First-principles data

compound; case; functional; remark; vertical trap level E_T − E_V(a-InGaZnO4) for charge 0 → +1 [eV]; ionic relaxation energy in charge state +1 after a vertical transition from charge state 0 [eV]; configuration-coordinate difference ΔQ between the +1 and 0 charge states [amu^½ Å]
near-interface N_O in an a-SiO2/a-InGaZnO4 stack; 1.3 Å deep in the a-InGaZnO4 layer measured from interface 1, bonded to 1 Ga and 2 In; hybrid DFT (HSE06); "one site in one model; a metastable level; not converged with the cell's size; this method missed its lab check; includes rebonding"; -0.14; 1.41; 11.9